[PBEsol] ordered FrCl0.25Br0.75 [#221], point defect Te_Br, 1 of 12 replaced: net magnetic moment of the simulation cell (spin only) = 1 Bohr magnetons, largest local spin magnetic moment μ_spin = 0.753 Bohr magnetons
[PBEsol] potassium phosphide (K2P3) [#69], neutral point defect V_P (4-fold site), 30-atom supercell: net magnetic moment of the simulation cell (spin only) = 1 Bohr magnetons, largest local spin magnetic moment μ_spin = 0.129 Bohr magnetons
[PBEsol] FeB4 [P63/mmc], O substituting for B (7-fold site), 1 in 32 (remark: doubtful): net magnetic moment of the simulation cell (spin only) = 3.222 Bohr magnetons, largest local spin magnetic moment μ_spin = 0.494 Bohr magnetons
[r2SCAN] LiCu3MnS4 [P-43m], neutral Cu-on-Mn antisite, 36-atom cell: net magnetic moment of the simulation cell (spin only) = 6.119 Bohr magnetons, largest local spin magnetic moment μ_spin = 2.923 Bohr magnetons